Computed values

DFT (r2SCAN) gives Sr3Ga4Sn4 (Immm) a nearest neighbours (Ga–Ga) of 2.40 Å, a nearest neighbours (Ga–Sn) of 2.64 Å, a nearest neighbours (Sr–Sn) of 3.56 Å and a nearest neighbours (Sr–Ga) of 3.58 Å.
r2SCAN+U predicts that orthorhombic FeInGaO₄ (Imma, No. 74) has a nearest neighbours (Ga–O) of 1.88 Å, a nearest neighbours (Fe–O) of 2.15 Å and a nearest neighbours (In–O) of 2.16 Å.
DFT (r2SCAN) predicts that tetragonal NbNiIr₂ (P4/mmm, No. 123) has a nearest neighbours (Nb–Ir) of 2.69 Å and a nearest neighbours (Ni–Ir) of 2.69 Å.
DFT (r2SCAN) gives monoclinic Sc₂RhGa₂ (C2/m, No. 12) a nearest neighbours (Rh–Ga) of 2.44 Å, a nearest neighbours (Ga–Ga) of 2.55 Å, a nearest neighbours (Sc–Rh) of 2.81 Å and a nearest neighbours (Sc–Ga) of 2.83 Å.
r2SCAN+rVV10 gives monoclinic SrSn₅Cl₁₂ (C2/m, No. 12) a nearest neighbours (Sn–Cl) of 2.85 Å and a nearest neighbours (Sr–Cl) of 2.89 Å.
DFT (r2SCAN) gives rhombohedral Y₂Ru₃Si (R3̄m, No. 166) a nearest neighbours (Ru–Si) of 2.55 Å and a nearest neighbours (Y–Ru) of 2.92 Å.
r2SCAN+rVV10 gives orthorhombic SbOF (Pnma, No. 62) a nearest neighbours (Sb–O) of 2.00 Å and a nearest neighbours (Sb–F) of 2.27 Å.
r2SCAN+U gives Cu2CoTi3(PO4)6 (P1) a nearest neighbours (P–O) of 1.48 Å, a nearest neighbours (Ti–O) of 1.86 Å, a nearest neighbours (Co–O) of 1.98 Å and a nearest neighbours (Cu–O) of 2.00 Å.
DFT (r2SCAN) gives tetragonal Zn₅Ga (P4/mmm, No. 123) a nearest neighbours (Zn–Zn) of 2.70 Å and a nearest neighbours (Ga–Ga) of 2.76 Å.
r2SCAN+U+rVV10 gives rhombohedral NiClF₂ (R3̄m, No. 166) a nearest neighbours (Ni–F) of 2.00 Å and a nearest neighbours (Cl–Cl) of 2.98 Å.
DFT (r2SCAN) predicts that tetragonal Sr₃MgGa₂ (P4/mmm, No. 123) has a nearest neighbours (Sr–Ga) of 3.33 Å and a nearest neighbours (Sr–Mg) of 3.66 Å.
DFT (r2SCAN) predicts that Y2Co5Ni12 (R-3m) has a nearest neighbours (Co–Co) of 2.35 Å, a nearest neighbours (Co–Ni) of 2.35 Å and a nearest neighbours (Y–Ni) of 2.94 Å.
r2SCAN+rVV10 predicts that triclinic C₁₄H₂₆CuO₂₀S₂ (P1̄, No. 2) has a nearest neighbours (H–O) of 0.98 Å, a nearest neighbours (H–C) of 1.08 Å, a nearest neighbours (C–O) of 1.23 Å, a nearest neighbours (C–C) of 1.38 Å, a nearest neighbours (O–S) of 1.47 Å and a nearest neighbours (Cu–O) of 1.96 Å.
r2SCAN+rVV10 predicts that AgTaCl6 (R-3) has a nearest neighbours (Ta–Cl) of 2.36 Å and a nearest neighbours (Ag–Cl) of 2.70 Å.
DFT (r2SCAN) predicts that tetragonal Ca₂AlO₃F (P4/nmm, No. 129) has a nearest neighbours (Al–O) of 1.81 Å, a nearest neighbours (Ca–O) of 2.27 Å and a nearest neighbours (Ca–F) of 2.32 Å.
DFT (r2SCAN) gives tetragonal BaAuZnGe₂ (I4̄m2, No. 119) a nearest neighbours (Ge–Ge) of 2.62 Å, a nearest neighbours (Au–Ge) of 2.66 Å, a nearest neighbours (Zn–Ge) of 2.66 Å and a nearest neighbours (Ba–Ge) of 3.46 Å.
r2SCAN+rVV10 gives monoclinic C₄H₁₂AlLi (P2₁/c, No. 14) a nearest neighbours (C–H) of 1.10 Å, a nearest neighbours (Al–C) of 2.00 Å and a nearest neighbours (Li–C) of 2.21 Å.
DFT (r2SCAN) gives YRuB2 (Pnma) a nearest neighbours (B–B) of 1.75 Å, a nearest neighbours (Ru–B) of 2.23 Å and a nearest neighbours (Y–B) of 2.63 Å.
r2SCAN+rVV10 gives orthorhombic VOF₃ (P2₁2₁2₁, No. 19) a nearest neighbours (V–O) of 1.60 Å and a nearest neighbours (V–F) of 1.71 Å.
DFT (r2SCAN) gives monoclinic Na₃Ga(HPO₄)(PO₄)(OH) (C2/m, No. 12) a nearest neighbours (H–O) of 0.97 Å, a nearest neighbours (P–O) of 1.51 Å, a nearest neighbours (Ga–O) of 1.93 Å and a nearest neighbours (Na–O) of 2.18 Å.
r2SCAN+U predicts that triclinic Li₃Fe₂HP₄O₁₄ (P1̄, No. 2) has a nearest neighbours (H–O) of 1.19 Å, a nearest neighbours (P–O) of 1.50 Å, a nearest neighbours (Li–O) of 1.91 Å and a nearest neighbours (Fe–O) of 2.01 Å.
DFT (r2SCAN) predicts that rhombohedral La₆RhIrIn₂ (R3̄, No. 148) has a nearest neighbours (La–Ir) of 2.83 Å, a nearest neighbours (La–Rh) of 2.83 Å and a nearest neighbours (La–In) of 3.33 Å.
DFT (r2SCAN) predicts that orthorhombic RbEuZrF₇ (Cmcm, No. 63) has a nearest neighbours (Zr–F) of 2.03 Å, a nearest neighbours (Eu–F) of 2.37 Å and a nearest neighbours (Rb–F) of 2.98 Å.
DFT (r2SCAN) predicts that monoclinic TlBa₂ReN₄ (P2₁/m, No. 11) has a nearest neighbours (Re–N) of 1.79 Å, a nearest neighbours (Tl–N) of 2.43 Å and a nearest neighbours (Ba–N) of 2.70 Å.